| formula | case | method | remark | result |
|---|---|---|---|---|
| Cl substituting for Co at the coincidence interface of Si-terminated CoSi2(111) with bcc Ta(110) | one solute atom per 1.22 nm², with Ta strained 0.5% and -1.5% to fit a 5:8 surface-cell match at 24.7° rotation | RPBE | the same calculation in r2SCAN missed its lab check; an idealized interface, with no sites tried inside the Ta; the conductor would break within itself first | Rice-Wang change in work of separation per solute atom, solute on the CoSi₂ fracture surface (negative if embrittling) -2.91 eV |
| Sb at the Σ5 (310)[001] symmetric tilt grain boundary in fcc Cu | one solute atom per 0.81 nm² | r2SCAN | only its sign was checked against measurements | ΔW_sep per solute atom (Rice-Wang), solute at the most stable site of either fracture surface, negative for embrittlement -1.36 eV; work of separation with solute minus that without, per area (solute at the most stable site of either fracture surface) -0.27 J m⁻² |